Calculated properties

r²SCAN gives InCu5 (space group C2/m, No. 12) (-1.5% (001) biaxial strain) a longest distance from Cu to its first shell of neighbours of 2.804 Å and a strain normal to the (001) plane of 1.202 %. r²SCAN predicts that CuRhTe4 (space group P2/m, No. 10) (+1.6% [100] uniaxial strain) has a longest distance from Cu to its first shell of neighbours of 3.117 Å and a mean transverse strain of -0.185 %. r²SCAN gives CuMgO2 (space group Cmme, No. 67) a longest distance from Cu to its first shell of neighbours of 2.056 Å. GGA-PBEsol gives W2BiCuO8 (space group P1, No. 1) (+1% (001) biaxial strain) a longest distance from Cu to its first shell of neighbours of 1.843 Å and a strain normal to the (001) plane of -1.204 %. r²SCAN gives Sr2CuO3 (distrontium copper trioxide) (space group Immm, No. 71) (-1% (010) biaxial strain) a longest distance from Cu to its first shell of neighbours of 1.978 Å and a strain normal to the (010) plane of 0.664 %. r²SCAN predicts that Cu2AgPS4 (space group Pmn2_1, No. 31) (+2.4% [010] uniaxial strain) has a longest distance from Cu to its first shell of neighbours of 2.322 Å and a mean transverse strain of -0.744 %. r²SCAN gives Cu2SnS3 (dicopper tin trisulfide) (space group Imm2, No. 44) (P = 12 GPa) a longest distance from Cu to its first shell of neighbours of 2.214 Å and a change in volume of -11.30 %. HSE gives wurtz-stannite CdCu2SiSe4 a longest distance from Cu to its first shell of neighbours of 2.471 Å. r²SCAN predicts that Ag8CuNi (space group Cmmm) (+1.5% biaxial strain in the (001) plane) has a longest distance from Cu to its first shell of neighbours of 2.849 Å and a strain normal to the (001) plane of -2.091 %. HSE gives Cd2AgCuBa2S5 (space group Cm, No. 8) (+2.25% (001) biaxial strain) a longest distance from Cu to its first shell of neighbours of 2.349 Å and a strain normal to the (001) plane of -2.413 %. r²SCAN predicts that Cu2GeSTe2 (space group Imm2) has a longest distance from Cu to its first shell of neighbours of 2.263 Å. r²SCAN predicts that NiCuO2 (space group C2/m, No. 12) (-1% (001) biaxial strain) (remark: doubtful) has a longest distance from Cu to its first shell of neighbours of 1.961 Å and a strain normal to the (001) plane of 0.837 %.